With r2SCAN molecular dynamics, we obtain for the recoil ejection of H from the surface of Si₀.₅Ge₀.₅(100)-(2×1):H surface (initially one H per dimer atom) with HF added at a coverage of 4.9 nm⁻² (kick along the outward normal to the H atom, which has 1 H-Ge bond to the surface and lies 0.91 Å below the highest atom, 1.22 nm² cell at 0 K, one trajectory after a recoil of 3.967 eV) an outward z-displacement of H at time 2 fs of 0.54 Å, an outward z-displacement of H at time 4.31 fs of 1.06 Å, an outward z-displacement of H at time 7.27 fs of 1.55 Å, an outward z-displacement of H at time 11.77 fs of 2.06 Å and an outward z-displacement of H at time 17.25 fs of 2.50 Å.
Calculations on the recoil ejection of H from the surface of (110)-oriented Si slab with each top Si atom singly terminated by H (kick 25° from the outward normal at a random open azimuth to the H atom, which has 1 H-Si bond to the surface and is outermost, 1.25 nm² cell at 0 K, one trajectory after a recoil of 3.763 eV) with r2SCAN molecular dynamics yield an outward z-displacement of H at time 2.47 fs of 0.56 Å, an outward z-displacement of H at time 5.16 fs of 1.00 Å, an outward z-displacement of H at time 10.52 fs of 1.51 Å, an outward z-displacement of H at time 21.75 fs of 2.01 Å and an outward z-displacement of H at time 46.34 fs of 2.51 Å.